In5Sc3 [Cmmm]
functional: hybrid DFT (HSE06)
remark: without LO-TO splitting
maximum zone-center phonon frequency (no LO-TO splitting): 232 1/cm